Computed values

Q: What does r2SCAN give for HfO<sub>3</sub>Tl<sub>2</sub> [Pnma]?
A: The density is 9.90 g/cm³ and the cohesive energy is 5.40 eV/atom.

Task: estimate the r2SCAN result for the (110) surface of Lu2RuAl [Fm-3m].
Answer: surface energy 1.44 J/m²

Measurements on O3Tl2 (Ia-3) find a band gap of 1.4 eV.
Task: estimate the HSE06 result for cubic O<sub>3</sub>Tl<sub>2</sub> (spin polarisation off).
Answer: calculated band gap 0.29 eV

Task: estimate the r²SCAN+rVV10 result for La<sub>4</sub>Ni<sub>2</sub>Te<sub>8</sub>Th [I-4].
Answer: density 7.13 g/cm³, energy above competing phases 85 meV/atom and cohesive energy 5.01 eV/atom